r2SCAN meta-GGA predicts that Fe₂TiSi (Fm3̄m) (gap: G0W0, wavelength: 589, thickness: 500) has a calculated Kane energy at the minimum direct band gap of 1.04 eV.

r2SCAN meta-GGA gives Zr6CuSi8S4 (Cmcm) a ΔHf of -1.07 eV/atom.